Computed values

compound & symmetry & method & enthalpy of mixing ΔH$_{mix}$ with respect to pure Fm$\bar{3}$m palladium and Fm$\bar{3}$m platinum [meV per atom] \\
\hline
L10 PdPt & P4/mmm, #123 & r2SCAN & -37.23 \\